Calculated properties

Q: What does HSE06 give for a neutral Ir-site vacancy (v_Ir) (site 2 of 2) in Ir6MoV in #187 (24-atom supercell, elemental reference states) (remark: doubtful: it includes the strain energy of another functional's geometry)?
A: The energy of formation is 3.13 eV.

Task: estimate the r2SCAN+D3(BJ) result for a neutral Al vacancy (next to 1 N) in In3Al2NP4 in Cm (30-atom cell, from the pure elements) (remark: doubtful: it includes the strain energy of another functional's geometry).
Answer: energy of formation 4.14 eV

Task: estimate the r²SCAN result for a neutral Sb-site vacancy (V_Sb) (5-fold site) in Ag3BaSb2 in #2 (24-atom supercell, elemental reference states).
Answer: energy of formation 1.25 eV

Task: estimate the vdW-DF2 result for a neutral Y-site vacancy (V_Y) in AlZnY2 in #123 (32-atom supercell, elemental reference states) (remark: doubtful: it includes the strain energy of another functional's geometry).
Answer: energy of formation 1.44 eV

Task: estimate the PET-OMat-S (machine-learned potential) result for a neutral Ni-site vacancy (V_Ni) (site 1 of 2) in Ni2Y2Te in #187 (35-atom supercell, elemental reference states).
Answer: energy of formation 1.09 eV

Task: estimate the PET-OMat-S (machine-learned potential) result for a neutral Ga vacancy (site 2 of 2) in V12AuGa3 in Pmmm (32-atom cell, from the pure elements).
Answer: energy of formation 3.39 eV

Q: What does PBEsol give for a neutral Pd-site vacancy (V_Pd) (next to 2 Si) in Pd5Si in #63 (36-atom cell, Pd-rich growth conditions)?
A: The energy of formation is 1.87 eV.

Q: What does r2SCAN+SOC give for neutral antisite Hf on the Nb sublattice (Hf_Nb) (site 1 of 3) in Nb5HfC4 in #2 (30-atom supercell, elemental reference states) (remark: doubtful: it includes the strain energy of another functional's geometry)?
A: The energy of formation is -0.31 eV.

Task: estimate the r2SCAN+D3(BJ) result for a neutral Se vacancy in LaPSe in Pnma (24-atom cell, from the pure elements).
Answer: energy of formation 3.23 eV

Task: estimate the SevenNet-l3i5 (machine-learned potential) result for a neutral Au-site vacancy (V_Au) (site 1 of 3) in Au3Pt in #25 (32-atom cell, Pt-rich growth conditions).
Answer: energy of formation 0.33 eV

Q: What does PET-MAD-S 1.6 (machine-learned potential) give for a neutral Pt-site vacancy (V_Pt) (next to 4 Al and 8 Pt) in AlPt6Zr in #123 (32-atom supercell, elemental reference states)?
A: The energy of formation is 1.46 eV.

Task: estimate the r²SCAN result for a neutral Ti-site vacancy (V_Ti) in anti-rutile dititanium nitride (24-atom cell, Ti-rich growth conditions).
Answer: energy of formation 3.84 eV

Task: estimate the MS-B86bl result for neutral antisite Ge on the Ga sublattice (Ge_Ga) in Ga3Pd2Ca3Ge in #157 (27-atom supercell, elemental reference states) (remark: doubtful: it includes the strain energy of another functional's geometry).
Answer: energy of formation 0.10 eV

Task: estimate the PBEsol result for a neutral Sr vacancy in Sr2IrCu3Ga4 in P-4m2 (30-atom cell, from the pure elements).
Answer: energy of formation 3.34 eV

Q: What does LDA give for a neutral Zn vacancy (site 1 of 3) in CaZn3F8 in Cm (36-atom cell, from the pure elements) (remark: doubtful: it includes the strain energy of another functional's geometry)?
A: The energy of formation is 8.02 eV.

Task: estimate the LDA result for a neutral P-site vacancy (V_P) (site 2 of 2) in zirconium monophosphide (ZrP) in #160 (28-atom cell, P-rich growth conditions) (remark: doubtful: it includes the strain energy of another functional's geometry).
Answer: energy of formation 4.28 eV

Task: estimate the vdW-DF-C09 result for a neutral Cu-site vacancy (V_Cu) (site 3 of 3) in ZnCu3 in #12 (32-atom cell, Zn-rich growth conditions) (remark: doubtful: it includes the strain energy of another functional's geometry).
Answer: energy of formation 1.29 eV

Task: estimate the r2SCAN+rVV10 result for a neutral Zr vacancy (site 3 of 3) in YZr5N6 in C2/m (36-atom cell, from the pure elements) (remark: doubtful: it includes the strain energy of another functional's geometry).
Answer: energy of formation 3.22 eV

Task: estimate the MACE-MPA-0 (machine-learned potential) result for a neutral Pt-site vacancy (V_Pt) (next to 6 Mg, 2 Mn and 4 Pt) in Pt6MnMg5 in #71 (24-atom supercell, elemental reference states).
Answer: energy of formation 1.88 eV

Q: What does MACE-MPA-0 (machine-learned potential) give for a neutral Sc-on-Sn antisite in Sc3SnN2 in P63/mmc (36-atom cell, from the pure elements)?
A: The energy of formation is 1.22 eV.

Q: What does HSE06 give for a neutral Ge-site vacancy (V_Ge) (site 2 of 3) in Ni3PtSr2Ge4 in #115 (30-atom supercell, elemental reference states) (remark: doubtful: it includes the strain energy of another functional's geometry)?
A: The energy of formation is 1.96 eV.

Q: What does r²SCAN give for a neutral S-site vacancy (V_S) in Sc3S2 in #166 (35-atom cell, Sc-rich growth conditions)?
A: The energy of formation is 0.25 eV.

Task: estimate the LDA result for neutral antisite Ta on the Ni sublattice (Ta_Ni) in Ni4RhTa in #216 (24-atom supercell, elemental reference states) (remark: doubtful: it includes the strain energy of another functional's geometry).
Answer: energy of formation -0.28 eV

Q: What does PET-OMat-S+D3(BJ) (machine-learned potential) give for a neutral Ga-site vacancy (V_Ga) (next to 3 P and 1 Sb) in Ga3In2PSb4 in #8 (30-atom supercell, elemental reference states)?
A: The energy of formation is 2.24 eV.

Task: estimate the r²SCAN result for a neutral S vacancy (site 5 of 7) in MgZn7S7Te in P1 (32-atom cell, from the pure elements).
Answer: energy of formation 3.76 eV

Q: What does r2SCAN+rVV10+SOC give for neutral interstitial Kr (Kr_i) in CuZr2As4 in #115 (28-atom supercell, elemental reference states) (remark: doubtful: it includes the strain energy of another functional's geometry)?
A: The energy of formation is 6.34 eV.

Q: What does HSE06 give for neutral antisite W on the Mo sublattice (W_Mo) (next to 8 Mo) in Mo8W in #139 (27-atom cell, W-rich growth conditions) (remark: doubtful: it includes the strain energy of another functional's geometry)?
A: The energy of formation is 0.00 eV.

Q: What does PET-MAD-S 1.6 (machine-learned potential) give for a neutral C vacancy (next to 1 Ta and 5 Ti) in TaTi3C4 in Cmmm (48-atom cell, from the pure elements)?
A: The energy of formation is 0.76 eV.

Task: estimate the mBEEF result for a neutral Cu-site vacancy (V_Cu) (site 3 of 3) in AlCu3Ni4 in #25 (32-atom supercell, elemental reference states) (remark: doubtful: it includes the strain energy of another functional's geometry).
Answer: energy of formation 1.35 eV

Q: What does r²SCAN give for a neutral Sc-site vacancy (V_Sc) in CrZnScO4 in #74 (28-atom supercell, elemental reference states) (remark: doubtful)?
A: The energy of formation is 10.34 eV.

Task: estimate the r2SCAN+SOC result for a neutral Se-site vacancy (V_Se) (site 2 of 4) in Bi4InSe7 in #164 (36-atom supercell, elemental reference states) (remark: doubtful: it includes the strain energy of another functional's geometry).
Answer: energy of formation 0.72 eV

Task: estimate the PBEsol result for a neutral native Ca interstitial (Ca_i) in Ga4NiRh3Ca2 in #115 (30-atom supercell, elemental reference states).
Answer: energy of formation 2.71 eV